Compound	Symmetry	Case	Functional	Remark	Result
trigonal Sc$_{2}$GaN$_{3}$	P-3m1	under biaxial strain of +2.4% in the (0001) plane	r²SCAN	-	hole conductivity effective mass (directional harmonic mean) 0.638 m0; energy relative to the unstrained structure 19.14 meV per atom; mean in-plane stress σ$_{∥}$ (positive = tensile) 11.46 GPa
SnGeS2	Pmc21	-	GGA-PBE	-	hole conductivity effective mass (directional harmonic mean) 0.731 m0
monoclinic Pb$_{2}$P$_{2}$S$_{7}$	C2	uniaxial strain ε = +1% along [001]	mBJ	-	hole conductivity effective mass (directional harmonic mean) 1.533 m0
tetragonal Ga$_{5}$P$_{2}$As$_{2}$Sb	I-4m2	under biaxial strain of +2.4% in the (001) plane	GGA-PBEsol	-	hole conductivity effective mass (directional harmonic mean) 0.081 m0; energy relative to the unstrained structure 8.585 meV per atom; mean in-plane stress σ$_{∥}$ (positive = tensile) 2.543 GPa
tetragonal ZrTiCo$_{2}$Bi$_{2}$	P-4m2	-	r²SCAN+rVV10	doubtful	hole conductivity effective mass (directional harmonic mean) 1.095 m0
tetragonal HfZr$_{2}$TiO$_{8}$	I-4	uniaxial strain ε = +2% along [001]	GGA-PBE	-	hole conductivity effective mass (directional harmonic mean) 1.591 m0
monoclinic PNb$_{2}$VO$_{10}$	Pm	-	LAK	doubtful	hole conductivity effective mass (directional harmonic mean) 4.436 m0
monoclinic Mg$_{3}$Cd$_{4}$HgSe$_{8}$	Pm	-	TPSS	-	hole conductivity effective mass (directional harmonic mean) 0.329 m0
corundum-type indium(III) oxide	-	applied [1-100]–[0001] shear of +4.5%	r²SCAN+D3(BJ)	doubtful	hole conductivity effective mass (directional harmonic mean) 1.588 m0
La2Y3LuO9	Cm	-3% biaxial strain in the (100) plane	r²SCAN	doubtful	hole conductivity effective mass (directional harmonic mean) 4.099 m0
rhombohedral GaBi$_{3}$Al$_{4}$O$_{12}$	R3	-	GGA-PBEsol	-	hole conductivity effective mass (directional harmonic mean) 2.511 m0
monoclinic InAl$_{3}$PAs$_{3}$	Pm	uniaxial strain ε = -0.8% along [001]	GGA-PBEsol	-	hole conductivity effective mass (directional harmonic mean) 0.233 m0; energy relative to the unstrained structure 0.504 meV per atom; uniaxial stress (tension positive) -0.800 GPa
rhombohedral TiSn$_{3}$S$_{8}$	R-3m	-	r²SCAN	doubtful	hole conductivity effective mass (directional harmonic mean) 0.984 m0
cubic ZIS	Fd-3m	-	GGA-PBEsol	-	hole conductivity effective mass (directional harmonic mean) 0.913 m0
hexagonal Al$_{2}$BN$_{3}$	P6$_{3}$mc	-	TASK	-	hole conductivity effective mass (directional harmonic mean) 0.756 m0
rhombohedral InGaAsCl	R3m	-	optB88-vdW	-	hole conductivity effective mass (directional harmonic mean) 0.324 m0
cubic VCoSi	F-43m	-	GGA-PBE	-	hole conductivity effective mass (directional harmonic mean) 0.712 m0
hexagonal titanium orthosilicate	P-6m2	-	r²SCAN	doubtful	hole conductivity effective mass (directional harmonic mean) 1.707 m0
BaPbO3	Imma	-0.5% uniaxial strain along [100]	GLLB-SC	doubtful	hole conductivity effective mass (directional harmonic mean) 0.672 m0
trigonal Ga$_{4}$Te$_{2}$SeS	P3m1	-	PBEsol+D3(BJ)	-	hole conductivity effective mass (directional harmonic mean) 0.193 m0
trigonal K$_{2}$PtC$_{2}$	P-3m1	-	GGA-PBE	doubtful	hole conductivity effective mass (directional harmonic mean) 0.488 m0
orthorhombic Al$_{5}$B$_{2}$P$_{7}$	Imm2	under biaxial strain of -1.5% in the (001) plane	GGA-PBE	-	hole conductivity effective mass (directional harmonic mean) 0.410 m0
Mg4ZnO5	R-3m	+3% biaxial strain in the (10-10) plane	GGA-PBE	-	hole conductivity effective mass (directional harmonic mean) 1.218 m0; energy relative to the unstrained structure 16.52 meV per atom; mean in-plane stress σ$_{∥}$ (positive = tensile) 8.450 GPa
GaN	-	sheet	SCAN	-	hole conductivity effective mass (directional harmonic mean) 1.187 m0